First-principles data

Crystal	Space group	System	Method	Calculated E_gap [eV]
(100)-oriented ordered In0.5Ga0.5S0.5Se0.5 surface	Pmn2_1, #31	5.8 Å film	HSE06+D3(BJ)	1.27
CdHg6SeTe2S4	Cm, #8	-	CAM-B3LYP	2.20